First-principles data

BaSrZr₂O₆ (Amm2), +1.2% uniaxial strain along [001] / LDA / mean electron effective mass: 0.51 electron masses
CdSnO3 (R32) / PBE+D3(BJ) (remark: doubtful: the gap is so narrow that the bands may be inverted) / mean electron effective mass: 0.13 electron masses
Ga₅P₄As (Cm) / r2SCAN (remark: doubtful) / mean electron effective mass: 0.30 electron masses
AlInGa₂S₆ (R3) / PBE+D3 / mean electron effective mass: 0.10 electron masses
trigonal cesium antimony chloride (P321), at 8 GPa / PBEsol / mean electron effective mass: 0.36 electron masses
Zr₂HfSiO₈ (I-4) / PBE (remark: doubtful) / mean electron effective mass: 2.93 electron masses
Sc₂InAl₂N₅ (Immm), +1.5% uniaxial strain along [100] / r2SCAN / mean electron effective mass: 0.70 electron masses
Ta3VO10 (Amm2) / r2SCAN (remark: doubtful: the cell's symmetry or starting geometry may have kept it from a lower structure) / mean electron effective mass: 1.52 electron masses
HfSi₃O₈ (P3), at 1.5 GPa / r2SCAN / mean electron effective mass: 0.61 electron masses
W3MoO8 (P-6m2) / r²SCAN+rVV10 / mean electron effective mass: 0.63 electron masses
Al5PAs4 (R3m), +0.5% biaxial strain in the (0001) plane / PBEsol / mean electron effective mass: 0.32 electron masses
NaO3Cl (P21/m) / PBEsol+D3 / mean electron effective mass: 2.09 electron masses
marcasite-type iron diphosphide, +4.5% biaxial strain in the (001) plane / PBE (remark: doubtful: the gap is so narrow that the bands may be inverted) / mean electron effective mass: 1.03 electron masses
TiSiC₂ (P3m1), +3% biaxial strain in the (0001) plane / r2SCAN (remark: doubtful) / mean electron effective mass: 0.90 electron masses
HfSn₃Se₆S₂, isolated sheet, -1.5% biaxial strain in its plane / r2SCAN / mean electron effective mass: 0.31 electron masses
zinc metastannate (R3c), +3% biaxial strain in the (0001) plane, other dimensions held / PBE+D3(BJ) / mean electron effective mass: 0.15 electron masses
MgSnZn₂O₄ (P-42m), +1.6% uniaxial strain along [001] / mBJ / mean electron effective mass: 0.59 electron masses
Al₃PAs₂ (I-4m2) / PBE (remark: doubtful) / mean electron effective mass: 0.33 electron masses
ScGa₅N₆ (P3m1) / LDA / mean electron effective mass: 0.22 electron masses
Li₂H₂OSe (Pm) / r²SCAN+rVV10 / mean electron effective mass: 0.39 electron masses
W₃MoS₄Se₄ (P3m1) / GFN1-xTB (tight binding) / mean electron effective mass: 1.01 electron masses
Bi₅Sb₃S₁₂ (Pm) / r2SCAN / mean electron effective mass: 0.39 electron masses
InGa₄N₅ (R3m), +3% biaxial strain in the (0001) plane / LDA / mean electron effective mass: 0.10 electron masses
Mg2SSe (P3m1), at 2 GPa / mBJ / mean electron effective mass: 0.31 electron masses